Computed values

When the gas-phase reaction CH2CCHCHCHCCH → CH2CCHCCCCH + H2 is calculated with PBE0-D3(BJ) (remark: not checked against measurements), the ΔrH(298 K) is 193.1 kJ/mol and the ΔS_rxn (298 K, 1 bar) is 127 J/(mol K). We ran PBE0-D3(BJ)//ωB97X-D3(BJ) on the gas-phase abstraction MoH2(EtCp)2 + CH3 → MoH2(cyclo[C(CH2CH2)CHCHCHCH])(EtCp) + CH4 (remark: the same calculation in ωB97M-V missed its lab check on transition metals' reaction enthalpies) and found that its ΔrH(298 K) is -16.8 kJ/mol. When the gas-phase ligand-exchange reaction Sc(CH3)Br2 + Al(CH3)3 → Sc(CH3)2Br + Al(CH3)2Br is calculated with r2SCAN-D4//ωB97X-D3(BJ) (remark: not checked against measurements), the ΔrH(298 K) is 60.4 kJ/mol. When the gas-phase ligand-exchange reaction MoH(O)2Cl + BH3 → MoH2(O)2 + BH2Cl is calculated with ωB97M-V//ωB97X-D3(BJ) (remark: not checked against measurements), the ΔrH(298 K) is 47.2 kJ/mol, the Gibbs free energy of reaction at 100 °C and 1 bar is 44.8 kJ/mol, the Gibbs free energy of reaction at 200 °C and 1 bar is 44.3 kJ/mol, the Gibbs free energy of reaction at 300 °C and 1 bar is 43.9 kJ/mol and the Gibbs free energy of reaction at 400 °C and 1 bar is 43.5 kJ/mol. We ran ωB97M-V//ωB97X-D3(BJ) on the gas-phase Ir(hfac)(CO) + CH3CH2I oxidative addition yielding Ir(C2H5)(hfac)I(CO) (hfac: hexafluoroacetylacetonate) (remark: this method missed its lab check on transition metals' reaction enthalpies) and found that its ΔrH(298 K) is -236.0 kJ/mol, its Gibbs free energy of reaction at 100 °C and 1 bar is -165.2 kJ/mol, its Gibbs free energy of reaction at 200 °C and 1 bar is -145.3 kJ/mol, its Gibbs free energy of reaction at 300 °C and 1 bar is -125.5 kJ/mol and its Gibbs free energy of reaction at 400 °C and 1 bar is -105.8 kJ/mol. When the gas-phase ligand-exchange reaction GaH2(C2H5) + SiH4 → GaH3 + SiH3CH2CH3 is calculated with r2SCAN-D4//ωB97X-D3(BJ) (remark: not checked against measurements), the ΔrH(298 K) is -10.6 kJ/mol. We ran PBE0-D3(BJ)//ωB97X-D3(BJ) on the gas-phase protolysis of SiI(CH3)2(N(CH3)2) with HI to SiI2(CH3)(N(CH3)2) + CH4 and found that its ΔrH(298 K) is -79.9 kJ/mol. We ran PBE0-D3(BJ)//ωB97X-D3(BJ) on the protonolysis reaction WOF4(g) + CH3SH(g) → WO(CH3S)F3(g) + HF(g) (remark: the same calculation in ωB97M-V missed its lab check on transition metals' reaction enthalpies) and found that its ΔrH(298 K) is 43.0 kJ/mol. We ran PBE0-D3(BJ)//ωB97X-D3(BJ) on the gas-phase ligand exchange Rh(acac)(cod) + Al(CH3)2Cl → Rh(cod)Cl + Al(acac)(CH3)2 (acac: acetylacetonate, cod: 1,5-cyclooctadiene) (remark: not checked against measurements) and found that its ΔrH(298 K) is -46.9 kJ/mol. We ran ωB97M-V//ωB97X-D3(BJ) on Ir(EtCp)(CO)2 + CH3 → Ir(cyclo[C(CH2CH2)CHCHCHCH])(CO)2 + CH4 in the gas phase (remark: this method missed its lab check on transition metals' reaction enthalpies) and found that its ΔrH(298 K) is -15.1 kJ/mol, its Gibbs free energy of reaction at 100 °C and 1 bar is -14.8 kJ/mol, its Gibbs free energy of reaction at 200 °C and 1 bar is -14.8 kJ/mol, its Gibbs free energy of reaction at 300 °C and 1 bar is -14.8 kJ/mol and its Gibbs free energy of reaction at 400 °C and 1 bar is -14.8 kJ/mol. We ran ωB97M-V//ωB97X-D3(BJ) on the protonolysis reaction GeH4(g) + H2O2(g) → GeH3OOH(g) + H2(g) and found that its ΔrH(298 K) is -12.0 kJ/mol, its Gibbs free energy of reaction at 100 °C and 1 bar is -7.6 kJ/mol, its Gibbs free energy of reaction at 200 °C and 1 bar is -7.0 kJ/mol, its Gibbs free energy of reaction at 300 °C and 1 bar is -6.7 kJ/mol and its Gibbs free energy of reaction at 400 °C and 1 bar is -6.8 kJ/mol. We ran r2SCAN-D4//ωB97X-D3(BJ) on the gas-phase ligand exchange Ti(CH3)Cl3 + BCl3 → TiCl4 + BCl2CH3 (remark: not checked against measurements) and found that its ΔrH(298 K) is -103.1 kJ/mol. When the gas-phase protolysis Rh(hfac)(CO)2 + (CH3)3CNH2 → Rh((CH3)3CNH)(CO)2 + Hhfac (Hhfac: hexafluoroacetylacetone (enol), hfac: hexafluoroacetylacetonate) is calculated with PW6B95-D3(BJ)//ωB97X-D3(BJ) (remark: the same calculation in ωB97M-V missed its lab check on transition metals' reaction enthalpies), the ΔrH(298 K) is 151.7 kJ/mol. We ran CCSD(T)//ωB97X-D3(BJ) on the vapor-phase abstraction reaction of B(CH3)3 with chlorine atoms producing B(CH2)(CH3)2 and HCl and found that its ΔrH(298 K) is -27.2 kJ/mol. We ran r2SCAN-D4//ωB97X-D3(BJ) on the gas-phase reaction Ru(CH2CHCHCH2)(C6H5C2H5) + F ⟶ Ru(cyclo[C(CHCH3)CHCHCHCHCH])(CH2CHCHCH2) + HF, an abstraction (PhEt: ethylbenzene) (remark: the same calculation in ωB97M-V missed its lab check on transition metals' reaction enthalpies) and found that its ΔrH(298 K) is -205.9 kJ/mol. We ran ωB97M-V//ωB97X-D3(BJ) on the gas-phase protolysis Pt(CH2CHCH2)2 + CH3C(O)OH → Pt(CH2CHCH2)(CH3C(O)O) + CH3CHCH2 (remark: this method missed its lab check on transition metals' reaction enthalpies) and found that its ΔrH(298 K) is -9.8 kJ/mol, its Gibbs free energy of reaction at 100 °C and 1 bar is -15.3 kJ/mol, its Gibbs free energy of reaction at 200 °C and 1 bar is -16.3 kJ/mol, its Gibbs free energy of reaction at 300 °C and 1 bar is -17.2 kJ/mol and its Gibbs free energy of reaction at 400 °C and 1 bar is -18.0 kJ/mol. When the protonolysis reaction Sn(CH3)4(g) + CH3CH2OH(g) → Sn(CH3CH2O)(CH3)3(g) + CH4(g) is calculated with r2SCAN-D4//ωB97X-D3(BJ), the ΔrH(298 K) is -61.2 kJ/mol. When the gas-phase protolysis Ti(CH3)2Cp2 + CH3OH → Ti(CH3O)(CH3)Cp2 + CH4 is calculated with r2SCAN-D4//ωB97X-D3(BJ) (remark: the same calculation in ωB97M-V missed its lab check on transition metals' reaction enthalpies), the ΔrH(298 K) is -163.8 kJ/mol. We ran r2SCAN-D4//ωB97X-D3(BJ) on the gas-phase reaction MoH2Cp2 + Si(OH)3(Si(OH)3) → MoH(Si(OH)3)Cp2 + SiH(OH)3 (second reactant: a molecular model of an oxygen vacancy, which is an Si-Si bond; surface modeled: silica) (remark: not checked against measurements) and found that its ΔrH(298 K) is -43.9 kJ/mol. When the gas-phase protolysis TaI5 + (CH3)2NNH2 → Ta(CH3N(CH3)NH)I4 + HI is calculated with ωB97M-V//ωB97X-D3(BJ) (remark: this method missed its lab check on transition metals' reaction enthalpies), the ΔrH(298 K) is -56.9 kJ/mol, the Gibbs free energy of reaction at 100 °C and 1 bar is -47.8 kJ/mol, the Gibbs free energy of reaction at 200 °C and 1 bar is -45.6 kJ/mol, the Gibbs free energy of reaction at 300 °C and 1 bar is -43.7 kJ/mol and the Gibbs free energy of reaction at 400 °C and 1 bar is -42.0 kJ/mol. We ran CCSD(T)//ωB97X-D3(BJ) on the protonolysis reaction NbH2Cl3(g) + H2(g) → NbH3Cl2(g) + HCl(g) (remark: the same calculation in ωB97M-V missed its lab check on transition metals' reaction enthalpies) and found that its ΔrH(298 K) is 115.1 kJ/mol. We ran PBE0-D3(BJ)//ωB97X-D3(BJ) on the gas-phase silylation SnCl2 + Si2Cl6 → Sn(SiCl3)Cl + SiCl4 (remark: not checked against measurements) and found that its ΔrH(298 K) is 37.6 kJ/mol. We ran r2SCAN-D4//ωB97X-D3(BJ) on the protonolysis reaction W(NH2)2Cl4(g) + NH3(g) → W(NH2)3Cl3(g) + HCl(g) (remark: the same calculation in ωB97M-V missed its lab check on transition metals' reaction enthalpies) and found that its ΔrH(298 K) is 17.8 kJ/mol. When the protonolysis reaction RuH2Cl2(g) + H2(g) → RuH3Cl(g) + HCl(g) is calculated with ωB97M-V//ωB97X-D3(BJ) (remark: this method missed its lab check on transition metals' reaction enthalpies; a species has a lower, rearranged form; a species is a high-lying singlet, not what would really form), the ΔrH(298 K) is 93.9 kJ/mol, the Gibbs free energy of reaction at 100 °C and 1 bar is 86.7 kJ/mol, the Gibbs free energy of reaction at 200 °C and 1 bar is 84.8 kJ/mol, the Gibbs free energy of reaction at 300 °C and 1 bar is 83.0 kJ/mol and the Gibbs free energy of reaction at 400 °C and 1 bar is 81.3 kJ/mol. We ran PBE0-D3(BJ)//ωB97X-D3(BJ) on the reaction of gaseous Cu(iPr-amd) with AlI3 to give CuI and Al(iPr-amd)I2 (iPr-amd: N,N'-diisopropylacetamidinate) (remark: not checked against measurements) and found that its ΔrH(298 K) is -200.3 kJ/mol. When the gas-phase ligand-exchange reaction InH2Cl + BH3 → InH3 + BH2Cl is calculated with ωB97M-V//ωB97X-D3(BJ) (remark: not checked against measurements), the ΔrH(298 K) is 24.2 kJ/mol, the Gibbs free energy of reaction at 100 °C and 1 bar is 24.5 kJ/mol, the Gibbs free energy of reaction at 200 °C and 1 bar is 24.7 kJ/mol, the Gibbs free energy of reaction at 300 °C and 1 bar is 24.9 kJ/mol and the Gibbs free energy of reaction at 400 °C and 1 bar is 25.1 kJ/mol. We ran ωB97M-V//ωB97X-D3(BJ) on the gas-phase ligand exchange MoHCp(CO)3 + SiH2Cl2 → MoCpCl(CO)3 + SiH3Cl (remark: not checked against measurements) and found that its ΔrH(298 K) is 54.8 kJ/mol, its Gibbs free energy of reaction at 100 °C and 1 bar is 57.3 kJ/mol, its Gibbs free energy of reaction at 200 °C and 1 bar is 58.1 kJ/mol, its Gibbs free energy of reaction at 300 °C and 1 bar is 58.9 kJ/mol and its Gibbs free energy of reaction at 400 °C and 1 bar is 59.7 kJ/mol. We ran PW6B95-D3(BJ)//ωB97X-D3(BJ) on the gas-phase abstraction reaction of Ta(CH3O)5 with OH to give Ta(CH3O)4(HCHO) and H2O (remark: the same calculation in ωB97M-V missed its lab check on transition metals' reaction enthalpies) and found that its ΔrH(298 K) is -102.0 kJ/mol. We ran ωB97M-V//ωB97X-D3(BJ) on the gas-phase ligand metathesis Sn(N(CH3)2)4 + Al(CH3)3 → Sn(N(CH3)2)3(CH3) + Al(N(CH3)2)(CH3)2 (remark: not checked against measurements) and found that its ΔrH(298 K) is -80.4 kJ/mol, its Gibbs free energy of reaction at 100 °C and 1 bar is -86.1 kJ/mol, its Gibbs free energy of reaction at 200 °C and 1 bar is -88.1 kJ/mol, its Gibbs free energy of reaction at 300 °C and 1 bar is -90.3 kJ/mol and its Gibbs free energy of reaction at 400 °C and 1 bar is -92.5 kJ/mol. When the gas-phase ligand-exchange reaction RuHF4 + AlH3 → RuH2F3 + AlH2F is calculated with CCSD(T)//ωB97X-D3(BJ) (remark: not checked against measurements; a species has a lower, rearranged form; a species is a high-lying doublet, not what would really form), the ΔrH(298 K) is -101.8 kJ/mol. When the protonolysis reaction TaI5(g) + CH3SH(g) → Ta(CH3S)I4(g) + HI(g) is calculated with ωB97M-V//ωB97X-D3(BJ) (remark: this method missed its lab check on transition metals' reaction enthalpies), the ΔrH(298 K) is 5.5 kJ/mol, the Gibbs free energy of reaction at 100 °C and 1 bar is 9.9 kJ/mol, the Gibbs free energy of reaction at 200 °C and 1 bar is 10.8 kJ/mol, the Gibbs free energy of reaction at 300 °C and 1 bar is 11.7 kJ/mol and the Gibbs free energy of reaction at 400 °C and 1 bar is 12.3 kJ/mol. We ran r2SCAN-D4//ωB97X-D3(BJ) on the gas-phase oxygen transfer Ru(CH3)Cp(CO) + N2O → RuO(CH3)Cp(CO) + N2 (remark: the same calculation in ωB97M-V missed its lab check on transition metals' reaction enthalpies) and found that its ΔrH(298 K) is -151.8 kJ/mol.